Simulation summary

Task: estimate the DFT-LDA result for PbGa$_2$Y$_3$Ge (Cm).
Answer: volume per atom 22.5 A^3/atom

Task: estimate the DFT-LDA result for ordered AlSe$_{0.5}$S$_{0.5}$ (P$\bar{3}$m1).
Answer: volume per atom 22.4 A^3/atom